With r2SCAN, we obtain for B on Si's site next to In on Si's site in diamond cubic Si in Fd-3m (charge 0, C3v symmetry) (remark: the structure may be metastable in r2SCAN; the ground state's spin is unsure) an average B–Si bond length (3 bonds of the defect B, 64-site supercell, single k-point) of 2.040 Å and a total spin moment m_spin of 0 μB.
With RPBE at r²SCAN's lattice, we obtain for B on C's site next to Si on C's site in 4H-SiC in P63mc (4H polytype, charge +1, C1 symmetry) a mean separation of the defect's boron atom from 3 neighbouring silicon atoms of 1.940 Å.